Computed values

Task: estimate the RPBE//r2SCAN+rVV10 result for the reaction B2H6(g) → BH3* + BH3(g) (dissociative adsorption; one BH3 stays on the Si atom) at the two atoms of one dimer (bare Si and bare P) on 2×1-reconstructed Si(001), otherwise H-terminated (2.36 nm² simulation cell) (remark: not checked against measurements).
Answer: adsorption energy of the reactant before it reacts (negative values mean binding) 0.17 eV, energy change on going from the separated reactants to the separated products 1.25 eV and reaction energy at the most stable site found, from separated reactants to separated products 0.98 eV